Computed values

Q: What does r²SCAN give for HfIn2MgO6 (No. 146) (at 300 kelvin)?
A: The cubic forces at classical thermal displacements percent of harmonic is 16, the four phonon percent of heat carrying phonons scattering is 4 and the tunnelling percent of conductivity is 3.

Q: What does r2SCAN+rVV10 give for MoTeS (No. 160) (at 600 kelvin)?
A: The cubic forces at classical thermal displacements percent of harmonic is 18, the four phonon percent of heat carrying phonons scattering is 5 and the tunnelling percent of conductivity is 0.00.